| crystal | space group | case | theory | result | expt. |
|---|---|---|---|---|---|
| Cd4Mg2STe5 | P3m1 | - | GGA-PBEsol | lowest Γ-point phonon frequency excluding acoustic modes (imaginary reported as negative) 18.74 cm⁻¹ | - |
| Ga2NP | R3m | under biaxial strain of +1.5% in the (0001) plane | r2SCAN meta-GGA | lowest Γ-point phonon frequency excluding acoustic modes (imaginary reported as negative) 71.79 cm⁻¹ | - |
| cobalt monosilicide | Pnma | under biaxial strain of +2.4% in the (001) plane | r2SCAN meta-GGA | lowest Γ-point phonon frequency excluding acoustic modes (imaginary reported as negative) 155.7 cm⁻¹ | - |
| Au3Cu | Pm-3m | +2.4% shear strain between [110] and [001] | HISS | lowest Γ-point phonon frequency excluding acoustic modes (imaginary reported as negative) 85.44 cm⁻¹ | - |
| Sb3GaSe2S2Te2 | Cm | - | r²SCAN+D3(BJ) | lowest Γ-point phonon frequency excluding acoustic modes (imaginary reported as negative) 36.32 cm⁻¹ | - |
| Ca2ZnNi2 | Immm | same cell size and shape as Ca2MgNi2 | PET-OMat-S (machine-learned potential) | lowest Γ-point phonon frequency excluding acoustic modes (imaginary reported as negative) 29.32 cm⁻¹ | - |
| K2ZnTe2 | Ibam | - | HSE06 hybrid DFT | lowest Γ-point phonon frequency excluding acoustic modes (imaginary reported as negative) 48.04 cm⁻¹ | - |
| Mg2Pb2Se3Te | Cm | - | GGA-PBEsol | lowest Γ-point phonon frequency excluding acoustic modes (imaginary reported as negative) 48.07 cm⁻¹; one-third of the trace of the high-frequency dielectric tensor 13.74; polarization-averaged long-wavelength refractive index 3.706 | - |
| Fe5Ga | C2/m | +2.4% uniaxial deformation along [010] | PET-OMat-S (machine-learned potential) | lowest Γ-point phonon frequency excluding acoustic modes (imaginary reported as negative) 118.0 cm⁻¹ | - |
| AlSiCN | P3m1 | under biaxial strain of -2.4% in the (0001) plane | r2SCAN meta-GGA | lowest Γ-point phonon frequency excluding acoustic modes (imaginary reported as negative) 253.5 cm⁻¹; one-third of the trace of the high-frequency dielectric tensor 5.308; polarization-averaged long-wavelength refractive index 2.304; double refraction (n_e − n_o) 0.022 | - |
| mercury selenide | Pnma | biaxially strained by -2.25% in the (100) plane, cell otherwise fixed | rVV10 | lowest Γ-point phonon frequency excluding acoustic modes (imaginary reported as negative) 18.60 cm⁻¹ | - |
| Ni2Cu2Al | I4/mmm | under biaxial strain of +2% in the (001) plane | EAM (force field) | lowest Γ-point phonon frequency excluding acoustic modes (imaginary reported as negative) 130.0 cm⁻¹ | - |
| Rb2CsKAg4S4 | C2/m | - | r2SCAN meta-GGA | lowest Γ-point phonon frequency excluding acoustic modes (imaginary reported as negative) 46.31 cm⁻¹ | - |
| Sr2SnO2SeS | Cm | under biaxial strain of +1% in the (100) plane | GGA-PBEsol | lowest Γ-point phonon frequency excluding acoustic modes (imaginary reported as negative) 79.82 cm⁻¹; one-third of the trace of the high-frequency dielectric tensor 5.651; polarization-averaged long-wavelength refractive index 2.377 | - |
| Ru3Pt | Pm-3m | on the lattice of Fe3Pt | HSEsol | lowest Γ-point phonon frequency excluding acoustic modes (imaginary reported as negative) 154.4 cm⁻¹ | - |
| zinc-blende beryllium sulfide | F-43m | +2% uniaxial deformation along [110] | GGA-PBEsol | lowest Γ-point phonon frequency excluding acoustic modes (imaginary reported as negative) 556.3 cm⁻¹; average κ_L at room temperature 160.3 W/m-K; mean phonon thermal conductivity κ_ph at room temperature, excluding phonon-isotope scattering 174.7 W/m-K | - |
| Sr2ZnGa3 | Cm | - | PET-OMat-S (machine-learned potential) | lowest Γ-point phonon frequency excluding acoustic modes (imaginary reported as negative) 62.73 cm⁻¹ | - |
| W3Te5O | Cm | - | rVV10 | lowest Γ-point phonon frequency excluding acoustic modes (imaginary reported as negative) 48.84 cm⁻¹ | - |
| TaPt | Cmcm | biaxially strained by +3% in the (010) plane, cell otherwise fixed | EAM (force field) | lowest Γ-point phonon frequency excluding acoustic modes (imaginary reported as negative) -35.22 cm⁻¹ | - |
| Hg4MgSe4Te | Imm2 | - | PET-OMat-S (machine-learned potential) | lowest Γ-point phonon frequency excluding acoustic modes (imaginary reported as negative) 19.46 cm⁻¹ | - |
| LaSBr | Pmmn | on the lattice of DySBr | rVV10 | lowest Γ-point phonon frequency excluding acoustic modes (imaginary reported as negative) -38.34 cm⁻¹ | - |
| Ga7AlS8 | P3m1 | -1% uniaxial deformation along [11-20] | PET-MAD-S 1.6+D3(BJ) (machine-learned potential) | lowest Γ-point phonon frequency excluding acoustic modes (imaginary reported as negative) 14.36 cm⁻¹ | - |
| ZrGa7 | Fm-3m | - | GGA-PBEsol | lowest Γ-point phonon frequency excluding acoustic modes (imaginary reported as negative) -25.29 cm⁻¹ | - |
| MgTiAu4 | Cmmm | - | HSE06 hybrid DFT | lowest Γ-point phonon frequency excluding acoustic modes (imaginary reported as negative) 34.20 cm⁻¹ | - |
| Cd3Zn3S2Se4 | Cm | - | r2SCAN meta-GGA | lowest Γ-point phonon frequency excluding acoustic modes (imaginary reported as negative) 40.38 cm⁻¹; one-third of the trace of the high-frequency dielectric tensor 6.049; polarization-averaged long-wavelength refractive index 2.459 | - |
| CaIrO3-type magnesium metagermanate | - | +2.25% [010] uniaxial strain, lateral dimensions fixed | GGA-PBEsol | lowest Γ-point phonon frequency excluding acoustic modes (imaginary reported as negative) 110.8 cm⁻¹; one-third of the trace of the high-frequency dielectric tensor 4.053; polarization-averaged long-wavelength refractive index 2.013 | unstrained MgGeO3 (phase not stated): refractive index = 1.759 (at 589 nm, greatest principal value) |
| Nb3Co4Cu | I4/mmm | same cell size and shape as Nb3Ru4Cu | r2SCAN meta-GGA | lowest Γ-point phonon frequency excluding acoustic modes (imaginary reported as negative) 88.58 cm⁻¹ | - |
| Nb2CuCS2 | P3m1 | at a pressure of 10 GPa | GGA-PBEsol | lowest Γ-point phonon frequency excluding acoustic modes (imaginary reported as negative) 104.3 cm⁻¹ | - |
| LiVOsPb | F-43m | - | GGA-PBEsol | lowest Γ-point phonon frequency excluding acoustic modes (imaginary reported as negative) 157.7 cm⁻¹ | - |
| RbKAlF5 | Pmmm | - | GGA-PBEsol | lowest Γ-point phonon frequency excluding acoustic modes (imaginary reported as negative) 70.75 cm⁻¹; one-third of the trace of the high-frequency dielectric tensor 1.911; polarization-averaged long-wavelength refractive index 1.383 | - |
| HfPt3Zr4N2 | Fmmm | - | GGA-PBEsol | lowest Γ-point phonon frequency excluding acoustic modes (imaginary reported as negative) -199.9 cm⁻¹ | - |
| Ga5As4Sb | I-4m2 | same cell size and shape as In5As4Sb | GGA-PBEsol | lowest Γ-point phonon frequency excluding acoustic modes (imaginary reported as negative) 47.72 cm⁻¹ | - |